{"formula": "AlSc4N5", "sg": "I4/m", "xc": "DFT (LDA)", "remark": "doubtful: it includes the strain energy of another functional's geometry", "formation energy per atom [eV/atom]": -2.1}
{"formula": "Zr3TeSe2", "sg": "R32", "xc": "DFT (r2SCAN)", "formation energy per atom [eV/atom]": -1.3}
{"formula": "Ag3Rb3Sb2", "sg": "R-3m", "xc": "PET-MAD-S 1.6 (machine-learned potential)", "formation energy per atom [eV/atom]": -0.4}
{"formula": "AlRu3NbTi", "sg": "Amm2", "xc": "DFT (r2SCAN)", "formation energy per atom [eV/atom]": -0.7}
{"formula": "GaAl2Lu2N5", "sg": "R-3m", "xc": "DFT (PBEsol)", "formation energy per atom [eV/atom]": -1.2}
{"formula": "TaTiMo2P4", "sg": "Amm2", "xc": "hybrid DFT (HSE06)", "formation energy per atom [eV/atom]": -0.9}
{"formula": "TiIn3", "sg": "I4/mmm", "xc": "optB88-vdW", "formation energy per atom [eV/atom]": 0.0}
{"formula": "BaSrPd2Ga2", "sg": "P-3m1", "xc": "r2SCAN+SOC", "formation energy per atom [eV/atom]": -0.7}
{"formula": "AgPd2W", "sg": "P4/mmm", "xc": "hybrid DFT (HSE06)", "formation energy per atom [eV/atom]": 0.0}
{"formula": "Al3Ga2BiAs6", "sg": "P3m1", "xc": "SOGGA", "formation energy per atom [eV/atom]": -0.2}
{"formula": "Zr6AuSn", "sg": "Pm-3", "xc": "DFT (r2SCAN)", "formation energy per atom [eV/atom]": -0.4}
{"formula": "Ni2SrB2N", "sg": "I4/mmm", "xc": "MS2", "formation energy per atom [eV/atom]": -0.5}
{"formula": "Ag2NaRbTe2", "sg": "P-3m1", "xc": "DFT (r2SCAN)", "formation energy per atom [eV/atom]": -0.7}
{"formula": "AgNa2AsO4", "sg": "I-4", "xc": "BEEF-vdW", "formation energy per atom [eV/atom]": -1.4}
{"formula": "CdZnP4", "sg": "Pc", "xc": "DFT (r2SCAN)", "formation energy per atom [eV/atom]": -0.2}
{"formula": "HfRuSn", "sg": "F-43m", "xc": "optB88-vdW", "formation energy per atom [eV/atom]": -0.3}